crystal & space group & case & method & remark & result & measured \\
\hline
AlB$_{2}$ & No. 191 & copper substitutional on aluminum, substitution level 1/18 & PET-OMat-S (machine-learned potential) & - & ΔE$_{sub}$ 0.48 eV & - \\
CaIrB & C2/m & (100) surface, 10.4 Å film & DFT-HSE06 & doubtful: it includes the strain energy of another functional's geometry & surface energy per unit area 1.90 J m⁻² & - \\
LaZr2Ga2 & I4/mmm & - & WC & - & average DOS within approximately ±0.4 eV of the Fermi level 1.147 states/eV per atom & - \\
SrMgZn$_{2}$F$_{8}$ & No. 65 & (100) slab, 10.1 Å thin film & HLE17 & - & E$_{vac}$ − E$_{CBM}$ 5.15 eV & - \\
Cs$_{2}$Rb$_{2}$Na$_{8}$AsP$_{3}$ & No. 42 & - & DFT-HSE06 & - & ΔE$_{mix}$ vs. Pmm2 CsRbNa$_{4}$As$_{2}$ and Pmm2 CsRbNa$_{4}$P$_{2}$ 0.281 meV per atom & - \\
SrBiAsO5 & P-1 & N substituting for O (site 5 of 5), 1 in 30 & DFT-r2SCAN & - & total spin moment m$_{s}$ of the cell 1 Bohr magnetons; maximum local spin moment 0.532 Bohr magnetons & - \\
PdNiGa & No. 129 & aluminum substitutional on gallium, substitution level 1/8 & DFT-r2SCAN & - & average DOS within approximately ±0.4 eV of the Fermi level 0.587 states/eV per atom & - \\
CaScPt2Ga2 & P-3m1 & Hf substituting for Sc, 1 in 6 & DFT-PBEsol & - & ΔE$_{sub}$ 0.35 eV & - \\
Fe$_{6}$PdNi$_{5}$ & No. 65 & (010) slab, 15.9 Å thin film & MACE-MPA-0 (machine-learned potential) & - & surface energy per unit area 2.50 J m⁻² & - \\
Nb2IrSi2 & P4/mbm & - & DFT-PBEsol & - & bulk modulus B$_{0}$ 222 GPa & - \\
CuAl$_{2}$O$_{4}$ & No. 227 & iridium substitutional on aluminum, 6.25% Ir doping & DFT-r2SCAN & - & lattice parameter a 8.109 angstrom; mean distance between the dopant and its 6 nearest neighbours 2.012 angstrom; ΔV/V (per-atom volumes) 1.344 % & - \\
K$_{2}$AgCoH$_{6}$ & No. 164 & (11$\bar{2}$0) slab, 11.2 Å thin film & PET-OMat-S (machine-learned potential) & - & surface energy per unit area 0.29 J m⁻² & - \\
BeZnSeTe & No. 25 & neutral beryllium antisite on the tellurium site, cell size N$_{atoms}$ = 32 & DFT-PBEsol & - & calculated widest gap in the density of states around E$_{F}$ 0.960 eV; calculated E$_{LUMO}$ − E$_{HOMO}$ 0.960 eV & - \\
La$_{3}$InO & No. 166 & silicon substitutional on indium, substitution level 1/7 & DFT-r2SCAN & - & average DOS within approximately ±0.4 eV of the Fermi level 0.711 states/eV per atom & - \\
Zr2WTiTe8 & P-1 & Ta substituting for Zr, 1 in 6 & DFT-HSE06 & - & average DOS within approximately ±0.4 eV of the Fermi level 0.361 states/eV per atom & - \\
SnSiS$_{2}$Te$_{2}$ & No. 4 & - & LAK & - & onset energy of strong light absorption (abs. coeff. 10/μm) 2.185 eV; optical reflectance for 589 nm light 27.83 %; 589 nm refractive index 3.191; extinction coefficient k at 589 nm 0.347; 193 nm refractive index 2.169; extinction coefficient k at 193 nm 1.779 & - \\
CaIrSn & No. 129 & (100) slab, 6.6 Å thin film & WC & doubtful & average DOS within approximately ±0.2 eV of the Fermi level 0.531 states/eV per atom & - \\
epsilon-TaN & No. 189 & chromium substitutional on tantalum (6-fold site), 16.7% Cr doping & DFT-r2SCAN & doubtful: the cells may differ in a second way, such as a distortion that only some of them made, so their differences needn't come from the stated change & mean distance between the dopant and its 6 nearest neighbours 2.130 angstrom & - \\
TaNb$_{3}$Ti$_{2}$C$_{6}$ & No. 12 & - & DFT-r2SCAN & - & lattice parameter a 10.40 angstrom; lattice parameter b 3.136 angstrom; cell parameter along the c axis 8.872 angstrom; volumetric mass density 7.970 g/cm³; avg. NN distance r$_{NN}$ 2.191 angstrom; angle between the a and c axes of the conventional cell 115.3 deg & - \\
Y4CuZn2Ga & R-3m & - & DFT-r2SCAN & - & V/N 22.2 A^3/atom & - \\
Pt$_{5}$Pd$_{4}$ & No. 71 & (010) slab, 16.5 Å thin film & vdW-DF-cx & - & vacuum work function 5.06 eV & - \\
CoPS & Pca21 & Fe substituting for Co, 1 in 8 & DFT-r2SCAN & - & calculated widest gap in the density of states around E$_{F}$ 0.550 eV; calculated E$_{LUMO}$ − E$_{HOMO}$ 0.550 eV & undoped CoPS (pyrite-type derivative, tetragonal): band gap = 0.4 eV (298 K) \\
TaNbSn & No. 107 & (100) slab, 3.5 Å thin film & HISS+SOC & doubtful & average DOS within approximately ±0.2 eV of the Fermi level 0.437 states/eV per atom & - \\
CuSO$_{4}$ & No. 112 & (101) slab, 11.8 Å thin film & DFT-HSE06 & doubtful & calculated E$_{gap}$ 1.56 eV & - \\
layered hexagonal MgMoN$_{2}$ & - & lutetium substitutional on molybdenum, substitution level 1/8 & DFT-r2SCAN & doubtful & total spin moment m$_{s}$ of the cell 0.440 Bohr magnetons; maximum local spin moment 0.104 Bohr magnetons & - \\
CoCu2 & Fm-3m & - & MACE-MPA-0 (machine-learned potential) & - & V/N 14.6 A^3/atom & - \\
ZnGaNO & No. 26 & - & DFT-r2SCAN & - & V/N 11.7 A^3/atom & - \\
ScAgGa & No. 194 & (11$\bar{2}$0) slab, 8.9 Å thin film & GAM & - & vacuum work function 3.99 eV & - \\
TaW2MoP4 & P-6m2 & (11-20) surface, 8.1 Å film & r²SCAN+SOC & doubtful: it includes the strain energy of another functional's geometry & surface energy per unit area 2.57 J m⁻² & - \\
PdAu$_{2}$Al$_{6}$ & No. 71 & - & DFT-HSE06 & - & calculated E$_{gap}$ 0.00 eV & - \\
LaRhPF & No. 129 & (100) slab, 5.8 Å thin film & r²SCAN+SOC & - & vacuum work function 3.50 eV & - \\
In$_{2}$GaTeSe$_{2}$ & No. 8 & 2D form, layer count 1 & HSE06+D3 & - & avg. NN distance r$_{NN}$ 2.620 angstrom; out-of-plane distance between the outermost atoms 5.458 angstrom; lattice parameter a 4.033 angstrom; lattice parameter b 20.97 angstrom & - \\